{"formula": "CuF₇Sr₂", "sg": "C2/c", "xc": "r2SCAN", "average Sr Bader charge [e]": 1.73, "average Cu Bader charge [e]": 1.61, "average F Bader charge [e]": -0.72}
{"formula": "AgF₄Sc", "sg": "P2₁/c", "xc": "r2SCAN", "average Ag Bader charge [e]": 0.81, "average Sc Bader charge [e]": 2.26, "average F Bader charge [e]": -0.77}